With HSE06 with spin–orbit coupling, we obtain for p-type carriers in weberite-type Na2ZnAlF7 a Seebeck coefficient at 900 K and a carrier concentration of 1e+18 cm⁻³ of 764 uV/K, a Seebeck coefficient at 900 K and a carrier concentration of 1e+19 cm⁻³ of 566 uV/K, a Seebeck coefficient at 900 K and a carrier concentration of 1e+20 cm⁻³ of 368 uV/K and a Seebeck coefficient at 900 K and a carrier concentration of 1e+21 cm⁻³ of 168 uV/K. Calculations on Sr3CaMnO6 (space group R-3c) (600 K) with r²SCAN+U yield a phonon frequency at 50% of cumulative κ_lat (grain size 100 nm) of 91 cm^-1 and a phonon frequency at 90% of cumulative κ_lat (grain size 100 nm) of 300 cm^-1. With r2SCAN meta-GGA, we obtain for NaLiB4O7 (space group Fdd2) an electronic dielectric constant of 2.50, an ε_ionic of 3.53, a real part of the refractive index of 1.58, a birefringence Δn of 0.055, a normal-incidence reflectivity from ε∞ of 0.051 and an αe of 9.51 Å³ per formula unit. With r²SCAN+U, we obtain for Y3MnO6 (space group Cmc21) (300 K) a κ_lat of 3.3 W/m·K, an isotopically pure lattice thermal conductivity of 3.3 W/m·K, a lattice thermal conductivity at a crystallite size of 100 nm of 2.4 W/m·K, a lattice thermal diffusivity αL of 1.3 mm²/s, a CV of 2.55 MJ/(m³ K) and a heat-capacity-weighted anharmonic linewidth (% of frequency) of 3.3.